Calculations on the reaction W-O + H2S → W-SH + H-O of one molecule with one W-O bond in a-WO<sub>3</sub> (at one 1.7 Å bond picked for a low product, with the attacked W bonded to 4 O, and the leaving O to 1 W) with r²SCAN+rVV10 (remark: not checked against measurements; a learned potential made the glass; other bonds change too; its cells are open ones, with large voids; the search is unsure in glasses with a metal) yield an energy of the pre-reaction complex relative to the gas-phase molecule and the bare glass of -0.29 eV. Calculations on S on a lattice site neighboring an interstitial C atom (S<sub>Si</sub>–C<sub>i</sub>) in diamond cubic Si (#227) (charge +1, Cs symmetry, local vibrational mode: the highest of 2) with r2SCAN yield a KE(defect C)/KE(mode) of 0.81, a KE(defect S)/KE(mode) of 0.10, a fractional contribution to the mode kinetic energy from a Si neighbour 1.88 Å away from the C of the defect of 0.07, a fractional contribution to the mode kinetic energy from a Si neighbour 1.89 Å away from the C of the defect of 0.02 and an angular deviation from ⟨111⟩ of the motion of the carbon atom in the defect of 4 degrees. With PBEsol, we obtain for sphalerite-type ZnO with 8.33% Li occupancy of the cation sites and a compensating vacancy fraction of 4.17% on the O sites (no applied stress, one SQS realization with cell contents Zn<sub>44</sub>Li<sub>4</sub>O<sub>46</sub>) (remark: not checked against measurements) a total energy difference with respect to the wurtzite phase of 14.5 meV per formula unit. With HSE06, we obtain for Cu on Zn's site next to Sn on Zn's site in wurtzite ZnO (P63mc) (in its lowest form at each charge) (remark: not checked against measurements) a charge-state +1 relaxation volume, Fermi level pinned to the valence band edge of 12.5 Å3, a V<sub>rel</sub> (q = +1, E<sub>F</sub> = CBM) of 15.1 Å3, a formation energy shift per percent of tensile biaxial (001) strain, q = +1, at E<sub>F</sub> = E<sub>V</sub> of -216 meV/%, a strain sensitivity of the defect formation energy under [100] uniaxial tensile stress, signed minimum over orientations (q = +1, Fermi level at VBM) of -74 meV/% and a maximum strain derivative of the defect formation energy over orientations, uniaxial tension along [100], charge state +1, Fermi level at the VBM of -54 meV/%. Calculations on HN(CH<sub>3</sub>)<sub>2</sub>* dissociating to N(CH<sub>3</sub>)<sub>2</sub>* + H* on Al/Cu-terminated θ-CuAl<sub>2</sub>(101) with rev-vdW-DF2 (remark: not checked against measurements) yield a ΔE of reaction with adsorbates at infinite separation of -0.21 eV. With r²SCAN+rVV10 on rescaled r²SCAN geometries, we obtain for an interstitial P atom (P<sub>i</sub>) in Si2 V1 (#180) (in 1 bar PH<sub>3</sub> + 1 bar H<sub>2</sub>, provided no compound precipitates) (remark: not checked against measurements) a log₁₀ c<sub>eq</sub> (dissolved P atoms per host atom, T = 100 °C) of -51.8, a log₁₀ c<sub>eq</sub> (dissolved P atoms per host atom, T = 400 °C) of -28.7 and a log₁₀ c<sub>eq</sub> (dissolved P atoms per host atom, T = 800 °C) of -17.9. With RPBE on r²SCAN geometries, we obtain for vacancy-mediated In diffusion in Ni3 Si1 (#221) (from substitutional In on the Ni sublattice plus an Ni vacancy, the most stable pair having In on an Si site) (remark: not checked against measurements; the host rearranges differently round the pair and the lone vacancy) a solute–vacancy binding energy (positive = attractive) of 0.56 eV. With r²SCAN ΔSCF on r²SCAN+rVV10 geometries, we obtain for a C atom (bonded to 3 H and N; one of 6 alike) of intact adsorbed HfCp(NMe2)3 on pristine tantalum (110) substrate (0.81 nm⁻² coverage) (remark: its lab check passed, but had no case like this; partly dissociated, with a bond stretched by over 18%) an E<sub>B</sub>(C 1s) (E<sub>F</sub> = 0, calibrated to one experimental line) of 285.73 eV.